crystal; space group; case; functional; remark; substitution energy [eV]
hexagonal Ag₂O; P-3m1; Hg_Ag, 1 in 18; PET-OMat-S (machine-learned potential); -; -0.26
In; I-43m; Sn substituting for In (site 1 of 4), 1 in 29; SevenNet-l3i5 (machine-learned potential); -; 0.14
In₃P₂Sb; P3m1; S_Sb, 1 in 4; WC; doubtful: it includes the strain energy of another functional's geometry; -0.71
Se₄SnZr; P2/m; Sb_Se (next to 2 Sn and 1 Zr), 1 in 16; MACE-MPA-0 (machine-learned potential); doubtful: it includes the strain energy of another functional's geometry; 1.31
cubic O₃Re; -; Ta_Re, 1 in 8; r2SCAN+SOC; doubtful: it includes the strain energy of another functional's geometry; -3.74
Ga3Al2As4Sb; Cm; C substituting for As (site 2 of 4), 1 in 12; GGA-PBE; doubtful: it includes the strain energy of another functional's geometry; 2.54
NbS₃TeW; P3m1; Sb_Nb, 1 in 4; PBE+D3(BJ); -; 3.27
Sc2InGaO6; R3; Ge substituting for Ga, 1 in 4; LDA; doubtful: it includes the strain energy of another functional's geometry; 2.36
CFe₃; Pnma; Co_Fe (13-fold site), 1 in 24; r²SCAN; doubtful: it includes the strain energy of another functional's geometry; -0.20
HfN₆Ti₅; P-1; O_N (next to 2 Hf and 4 Ti), 1 in 12; RPBE; doubtful: it includes the strain energy of another functional's geometry; -1.50
ilmenite-type NiO₃Ti; -; Ga_Ni, 1 in 8; r2SCAN+rVV10; -; -0.74
CdMg₂S₄Zn; R3m; P_S (next to 1 Mg and 3 Zn), 1 in 16; GGA-PBEsol; -; 2.65
AgCuIn₂Te₄; I-4; Cd_In (site 1 of 2), 1 in 8; TPSS; doubtful: it includes the strain energy of another functional's geometry; 0.19
rhombohedral AlF₃; -; Ga_Al, 1 in 8; SCAN; doubtful: it includes the strain energy of another functional's geometry; 4.30
half-Heusler MnCoSb; F-43m; Cu substituting for Co, 1 in 8; GGA-PBE; -; 0.39
Al₂NbRu; I-4m2; Pt_Ru, 1 in 8; PET-OMat-S (machine-learned potential); -; -0.68
AsBaCu₂P; I4mm; Sn_As, 1 in 5; optB88-vdW; doubtful: it includes the strain energy of another functional's geometry; 0.69
Mo₂NbS₈W; P1; Bi_S (site 6 of 8), 1 in 16; vdW-DF-C09; doubtful: it includes the strain energy of another functional's geometry; 2.52
CuPt-type GaInP₂; -; C_P (next to 3 Ga and 1 In), under +1.5% of biaxial strain in the (0001) plane ({111} on the underlying cubic axes), 1 in 14; PET-OMAD-S (machine-learned potential); -; 3.40
Y4P2S3; P-6m2; F substituting for S, 1 in 9; GGA-PBE; doubtful: it includes the strain energy of another functional's geometry; -2.51
titanite-type MnO₅Si₂; -; Al_Si (4-fold site), 1 in 8; GGA-PBEsol; -; 0.08
SnS2; I41/amd; Cl substituting for S, 1 in 16; GGA-PBEsol; -; -0.56
C11b Si₂W; -; Ge_Si, 1 in 18; GGA-PBE; -; 0.76
Pt₃Si₄Zr; Pm; Nb_Zr, under -3% of biaxial strain in the (001) plane (on the ordered crystal's own axes), 1 in 4; GGA-PBEsol; -; -0.15